## orthorhombic Ta₂CuCo₃Ni₂ (Cmmm)
HSE06 hybrid DFT results
computed electronic band gap: 0.0 eV

## Nb2WMo (Fm-3m)
SevenNet-l3i5 (machine-learned potential) results
softest optical mode frequency at q = 0 (negative if unstable): 122.1 cm⁻¹